First-principles data

| formula | symmetry | case | method | remark | E_surf [J/m^2] |
|---|---|---|---|---|---|
| SrNi4In2 | I4/mcm | (101) surface, 13.8 Å film | MACE-MPA-0 (machine-learned potential) | - | 1.05 |
| MgZrPdAg (110) surface | F-43m | 13.9-Å-thick slab | TM | doubtful: it includes the strain energy of another functional's geometry | 1.57 |